Simulation summary

- YNiGa<sub>6</sub> [P4/mmm, no. 123]: r2SCAN n(Y 4d) per atom summed over filled states 2.0, E<sub>F</sub>-referenced center of mass of the occupied Y 4d partial DOS -2.86 eV, n(Ni 3d) per atom summed over filled states 8.9, E<sub>F</sub>-referenced center of mass of the occupied Ni 3d partial DOS -2.44 eV, n(Ga 4s) per atom summed over filled states 1.0, E<sub>F</sub>-referenced center of mass of the occupied Ga 4s partial DOS -7.28 eV
- LaScZrIr<sub>2</sub> [I-4m2, no. 119]: r2SCAN n(La 5d) per atom summed over filled states 2.1, E<sub>F</sub>-referenced center of mass of the occupied La 5d partial DOS -2.45 eV, n(La 4f) per atom summed over filled states 0.2, E<sub>F</sub>-referenced center of mass of the occupied La 4f partial DOS -2.11 eV, n(Sc 3d) per atom summed over filled states 1.8, E<sub>F</sub>-referenced center of mass of the occupied Sc 3d partial DOS -2.21 eV
- VMnAs2 [P-3m1]: r2SCAN n(As 4p) per atom summed over filled states 3.9, E<sub>F</sub>-referenced center of mass of the occupied As 4p partial DOS -3.74 eV
- La<sub>4</sub>Os<sub>6</sub>O<sub>19</sub> [I23, no. 197]: r2SCAN n(O 2p) per atom summed over filled states 4.8, E<sub>F</sub>-referenced center of mass of the occupied O 2p partial DOS -4.99 eV
- (NH<sub>4</sub>)<sub>2</sub>Co(H<sub>2</sub>P<sub>2</sub>O<sub>7</sub>)<sub>2</sub>·2H<sub>2</sub>O [P-1, no. 2]: r²SCAN+U+rVV10 n(P 3p) per atom summed over filled states 1.1, occupied P 3p band center relative to the valence band maximum -6.39 eV, n(O 2p) per atom summed over filled states 5.0, occupied O 2p band center relative to the valence band maximum -4.06 eV
- Ru<sub>2</sub>AuAl<sub>3</sub> [Cmmm, no. 65]: r2SCAN n(Ru 4d) per atom summed over filled states 7.7, E<sub>F</sub>-referenced center of mass of the occupied Ru 4d partial DOS -2.87 eV, n(Au 5d) per atom summed over filled states 9.5, E<sub>F</sub>-referenced center of mass of the occupied Au 5d partial DOS -6.59 eV, n(Al 3p) per atom summed over filled states 2.1, E<sub>F</sub>-referenced center of mass of the occupied Al 3p partial DOS -4.82 eV
- Tl<sub>3</sub>Sc<sub>3</sub>HfSe<sub>8</sub> [R-3m, no. 166]: r²SCAN+rVV10 n(Tl 6s) per atom summed over filled states 1.9, occupied Tl 6s band center relative to the valence band maximum -5.12 eV, n(Tl 6p) per atom summed over filled states 0.9, n(Sc 3d) per atom summed over filled states 1.6, n(Hf 5d) per atom summed over filled states 2.6, n(Se 4p) per atom summed over filled states 4.7
- Fe<sub>6</sub>Zn<sub>2</sub>C [P4/mmm, no. 123]: r2SCAN n(Fe 3d) per atom summed over filled states 6.8, E<sub>F</sub>-referenced center of mass of the occupied Fe 3d partial DOS -2.79 eV, n(Zn 3d) per atom summed over filled states 9.9, E<sub>F</sub>-referenced center of mass of the occupied Zn 3d partial DOS -7.54 eV, n(C 2p) per atom summed over filled states 3.6, E<sub>F</sub>-referenced center of mass of the occupied C 2p partial DOS -5.53 eV
- Ca4PBr5 [C2/m]: r²SCAN+rVV10 n(P 3p) per atom summed over filled states 5.1, occupied P 3p band center relative to the valence band maximum -0.74 eV, n(Br 4p) per atom summed over filled states 5.7, occupied Br 4p band center relative to the valence band maximum -3.45 eV
- AsIF3 [Pc]: r²SCAN+rVV10 n(As 4s) per atom summed over filled states 1.5, E<sub>F</sub>-referenced center of mass of the occupied As 4s partial DOS -7.77 eV, n(As 4p) per atom summed over filled states 1.4, E<sub>F</sub>-referenced center of mass of the occupied As 4p partial DOS -5.46 eV, n(I 5p) per atom summed over filled states 4.9, E<sub>F</sub>-referenced center of mass of the occupied I 5p partial DOS -2.27 eV
- CePdP [P6<sub>3</sub>/mmc, no. 194]: r2SCAN n(Ce 5d) per atom summed over filled states 2.0, E<sub>F</sub>-referenced center of mass of the occupied Ce 5d partial DOS -3.32 eV, n(Ce 4f) per atom summed over filled states 1.2, E<sub>F</sub>-referenced center of mass of the occupied Ce 4f partial DOS -0.54 eV, n(Pd 4d) per atom summed over filled states 9.2, E<sub>F</sub>-referenced center of mass of the occupied Pd 4d partial DOS -3.93 eV
- MnInAlF<sub>6</sub> [P312, no. 149]: r²SCAN+U n(Mn 3d) per atom summed over filled states 5.1, occupied Mn 3d band center relative to the valence band maximum -2.02 eV, n(In 5s) per atom summed over filled states 1.9, occupied In 5s band center relative to the valence band maximum -1.05 eV, n(In 5p) per atom summed over filled states 0.3, occupied In 5p band center relative to the valence band maximum -4.76 eV
- Mn<sub>4</sub>AuSiC<sub>2</sub> [P-6m2, no. 187]: r2SCAN n(C 2p) per atom summed over filled states 3.4, E<sub>F</sub>-referenced center of mass of the occupied C 2p partial DOS -5.31 eV
- Dy<sub>3</sub>Ni<sub>6</sub>Ga<sub>2</sub> [Im-3m, no. 229]: r2SCAN n(Ga 4p) per atom summed over filled states 2.5, E<sub>F</sub>-referenced center of mass of the occupied Ga 4p partial DOS -3.31 eV
- RhPt<sub>2</sub>Ge<sub>4</sub> [R-3m, no. 166]: r2SCAN n(Ge 4p) per atom summed over filled states 2.5, E<sub>F</sub>-referenced center of mass of the occupied Ge 4p partial DOS -4.18 eV
- Zr<sub>4</sub>Fe<sub>7</sub>Si<sub>6</sub> [Im-3m, no. 229]: r2SCAN n(Zr 4d) per atom summed over filled states 3.3, E<sub>F</sub>-referenced center of mass of the occupied Zr 4d partial DOS -2.61 eV, n(Fe 3d) per atom summed over filled states 6.8, E<sub>F</sub>-referenced center of mass of the occupied Fe 3d partial DOS -2.23 eV, n(Si 3p) per atom summed over filled states 3.0, E<sub>F</sub>-referenced center of mass of the occupied Si 3p partial DOS -3.60 eV
- thallium(I) selenate [P2<sub>1</sub>2<sub>1</sub>2<sub>1</sub>, no. 19]: r2SCAN n(Tl 6s) per atom summed over filled states 1.9, occupied Tl 6s band center relative to the valence band maximum -2.29 eV, n(Tl 6p) per atom summed over filled states 0.5, occupied Tl 6p band center relative to the valence band maximum -2.89 eV, n(Se 4p) per atom summed over filled states 1.4, occupied Se 4p band center relative to the valence band maximum -5.42 eV
- LaNi4Si [Cmmm]: r2SCAN n(La 5d) per atom summed over filled states 2.5, E<sub>F</sub>-referenced center of mass of the occupied La 5d partial DOS -3.03 eV, n(La 4f) per atom summed over filled states 0.3, E<sub>F</sub>-referenced center of mass of the occupied La 4f partial DOS -2.03 eV, n(Ni 3d) per atom summed over filled states 8.9, E<sub>F</sub>-referenced center of mass of the occupied Ni 3d partial DOS -2.01 eV
- lanthanum tantalum oxynitride [P1, no. 1]: r2SCAN n(La 5d) per atom summed over filled states 1.2, occupied La 5d band center relative to the valence band maximum -2.98 eV, n(La 4f) per atom summed over filled states 0.2, occupied La 4f band center relative to the valence band maximum -1.90 eV, n(Ta 5d) per atom summed over filled states 2.5, occupied Ta 5d band center relative to the valence band maximum -3.62 eV
- CeScSe<sub>3</sub> [Cmcm, no. 63]: r2SCAN n(Ce 5d) per atom summed over filled states 1.8, n(Ce 4f) per atom summed over filled states 1.2, occupied Ce 4f band center relative to the valence band maximum -0.36 eV, n(Sc 3d) per atom summed over filled states 1.6, n(Se 4p) per atom summed over filled states 4.7, occupied Se 4p band center relative to the valence band maximum -2.90 eV
- YCo<sub>9</sub>Si<sub>4</sub> [I4/mcm, no. 140]: r2SCAN n(Y 4d) per atom summed over filled states 2.2, E<sub>F</sub>-referenced center of mass of the occupied Y 4d partial DOS -2.98 eV, n(Co 3d) per atom summed over filled states 7.9, E<sub>F</sub>-referenced center of mass of the occupied Co 3d partial DOS -2.44 eV, n(Si 3p) per atom summed over filled states 3.1, E<sub>F</sub>-referenced center of mass of the occupied Si 3p partial DOS -4.47 eV
- Mn<sub>6</sub>O<sub>5</sub>F<sub>7</sub> [P1, no. 1]: r²SCAN+U n(Mn 3d) per atom summed over filled states 4.9, E<sub>F</sub>-referenced center of mass of the occupied Mn 3d partial DOS -4.22 eV, n(O 2p) per atom summed over filled states 5.1, E<sub>F</sub>-referenced center of mass of the occupied O 2p partial DOS -3.85 eV, n(F 2p) per atom summed over filled states 5.7, E<sub>F</sub>-referenced center of mass of the occupied F 2p partial DOS -5.89 eV
- ScCoNi<sub>2</sub>Ga<sub>4</sub> [R-3m, no. 166]: r2SCAN n(Ga 4s) per atom summed over filled states 1.1, E<sub>F</sub>-referenced center of mass of the occupied Ga 4s partial DOS -7.17 eV, n(Ga 4p) per atom summed over filled states 2.4, E<sub>F</sub>-referenced center of mass of the occupied Ga 4p partial DOS -3.91 eV
- Tb(HSeO<sub>3</sub>)(SeO<sub>3</sub>)·2H<sub>2</sub>O [P2<sub>1</sub>2<sub>1</sub>2<sub>1</sub>, no. 19]: r²SCAN+rVV10 n(Tb 5d) per atom summed over filled states 1.2, occupied Tb 5d band center relative to the valence band maximum -3.14 eV, n(H 1s) per atom summed over filled states 0.4, occupied H 1s band center relative to the valence band maximum -6.31 eV, n(Se 4p) per atom summed over filled states 2.1, occupied Se 4p band center relative to the valence band maximum -4.49 eV